Calculated properties

We ran PBEsol on Ti2ZrMo2 (R-3m) and found that its elastic constant C33 is 246.9 GPa, its elastic constant C44 is 54.67 GPa, its Drude plasma energy (mean over directions) is 4.337 eV, its Drude plasma energy (in the basal plane) is 3.795 eV, its Drude plasma energy (along c) is 5.256 eV and its resistivity times mean free path, ρλ (mean over directions) is 8.757 10⁻¹⁶ Ω m².
We ran r2SCAN on cinnabar-type HgTe and found that its elastic constant C33 is 36.10 GPa, its elastic constant C44 is 14.95 GPa, its Poisson's ratio (Hill average) is 0.214, its longitudinal speed of sound in a polycrystal is 1.803 km/s, its transverse speed of sound in a polycrystal is 1.087 km/s and its elastic Debye temperature is 111.8 K. Measurements on HgTe (F-43m) find a Poisson's ratio of 0.35 (290 K, Hill average from single-crystal stiffnesses) and a longitudinal speed of sound of 2.76 km/s (298 K). Measurements on HgTe (zincblende, F-43m) find a Debye temperature of 148 K (calorimetric, low-temperature limit).
We ran PBEsol on Mo3Ta4 (I4/mmm) and found that its elastic constant C33 is 372.9 GPa, its elastic constant C44 is 56.78 GPa, its Poisson's ratio (Hill average) is 0.362, its longitudinal speed of sound in a polycrystal is 4.804 km/s, its transverse speed of sound in a polycrystal is 2.232 km/s and its elastic Debye temperature is 294.1 K.
We ran PBEsol on ordered Ta1.5Nb0.5Cr (P4/mmm) and found that its elastic constant C33 is 303.1 GPa, its elastic constant C44 is 37.36 GPa, its Poisson's ratio (Hill average) is 0.397, its longitudinal speed of sound in a polycrystal is 4.607 km/s, its transverse speed of sound in a polycrystal is 1.907 km/s and its elastic Debye temperature is 258.0 K.
When TiCdTeO6 (P312) is calculated with PBEsol, the elastic constant C33 is 132.7 GPa, the elastic constant C44 is 33.97 GPa, the Poisson's ratio (Hill average) is 0.330, the longitudinal speed of sound in a polycrystal is 5.671 km/s, the transverse speed of sound in a polycrystal is 2.855 km/s and the elastic Debye temperature is 413.1 K.
We ran PBEsol on AlAgSiSe4 (I-4) and found that its elastic constant C33 is 56.07 GPa, its elastic constant C44 is 29.63 GPa, its highest zone-centre vibration of the computed cell is 414.4 cm⁻¹, its Poisson's ratio (Hill average) is 0.270, its longitudinal speed of sound in a polycrystal is 3.715 km/s and its transverse speed of sound in a polycrystal is 2.085 km/s.
We ran PBEsol on Lu2Sr3O5Te (P4/mmm) and found that its elastic constant C33 is 104.3 GPa, its elastic constant C44 is 28.08 GPa, its median energy of the optical transitions is 6.044 eV, its Poisson's ratio (Hill average) is 0.311, its longitudinal speed of sound in a polycrystal is 4.418 km/s and its transverse speed of sound in a polycrystal is 2.313 km/s.
When HfCaN2 (R-3m) is calculated with PBEsol, the elastic constant C33 is 365.4 GPa, the elastic constant C44 is 124.4 GPa, the Poisson's ratio (Hill average) is 0.194, the longitudinal speed of sound in a polycrystal is 6.785 km/s, the transverse speed of sound in a polycrystal is 4.179 km/s and the elastic Debye temperature is 588.0 K.
When InAlCa (I4/mmm) is calculated with PBEsol, the elastic constant C33 is 85.60 GPa, the elastic constant C44 is 21.12 GPa, the Drude plasma energy (mean over directions) is 4.596 eV, the Drude plasma energy (in the basal plane) is 4.974 eV, the Drude plasma energy (along c) is 3.727 eV and the resistivity times mean free path, ρλ (mean over directions) is 16.21 10⁻¹⁶ Ω m².
We ran PBEsol on GaRh2CaSi (I4mm) and found that its elastic constant C33 is 168.4 GPa, its elastic constant C44 is 54.76 GPa, its Drude plasma energy (mean over directions) is 4.588 eV, its Drude plasma energy (in the basal plane) is 4.126 eV, its Drude plasma energy (along c) is 5.394 eV and its resistivity times mean free path, ρλ (mean over directions) is 14.06 10⁻¹⁶ Ω m².
We ran PBEsol on AgNaH3 (I4/mmm) and found that its elastic constant C33 is 109.1 GPa, its elastic constant C44 is 26.92 GPa, its Poisson's ratio (Hill average) is 0.300, its longitudinal speed of sound in a polycrystal is 4.888 km/s, its transverse speed of sound in a polycrystal is 2.610 km/s and its elastic Debye temperature is 399.0 K.
When Ga3RhSr (I4mm) is calculated with PBEsol, the elastic constant C33 is 123.7 GPa, the elastic constant C44 is 34.15 GPa, the Drude plasma energy (mean over directions) is 5.367 eV, the Drude plasma energy (in the basal plane) is 5.751 eV, the Drude plasma energy (along c) is 4.501 eV and the resistivity times mean free path, ρλ (mean over directions) is 11.22 10⁻¹⁶ Ω m².
When Ta2BP (P63/mmc) is calculated with HSE06, the elastic constant C33 is 466.4 GPa, the elastic constant C44 is 237.3 GPa, the Poisson's ratio (Hill average) is 0.213, the longitudinal speed of sound in a polycrystal is 6.219 km/s, the transverse speed of sound in a polycrystal is 3.756 km/s and the elastic Debye temperature is 514.6 K.
We ran PBEsol on CdAgCaSi2 (I-4m2) and found that its elastic constant C33 is 155.5 GPa, its elastic constant C44 is 50.09 GPa, its Poisson's ratio (Hill average) is 0.265, its longitudinal speed of sound in a polycrystal is 5.028 km/s, its transverse speed of sound in a polycrystal is 2.844 km/s and its elastic Debye temperature is 349.7 K.
When NbVCN (P4/nmm) is calculated with PBEsol, the elastic constant C33 is 584.8 GPa, the elastic constant C44 is 138.5 GPa, the Poisson's ratio (Hill average) is 0.249, the longitudinal speed of sound in a polycrystal is 8.762 km/s, the transverse speed of sound in a polycrystal is 5.062 km/s and the elastic Debye temperature is 782.6 K.
When Ag3Pd2La (P6/mmm) is calculated with PBEsol, the elastic constant C33 is 201.7 GPa, the elastic constant C44 is 41.33 GPa, the Drude plasma energy (mean over directions) is 3.623 eV, the Drude plasma energy (in the basal plane) is 3.173 eV, the Drude plasma energy (along c) is 4.386 eV and the resistivity times mean free path, ρλ (mean over directions) is 24.96 10⁻¹⁶ Ω m².